DFT results

β-SiC, N_i, 3C polytype, charge 0, spin 1/2, about C2v symmetry | HSE06 | net unpaired spin on all carbon atoms combined: 0.83 electrons | net unpaired spin on all nitrogen atoms combined: 0.07 electrons | net unpaired spin on all silicon atoms combined: 0.10 electrons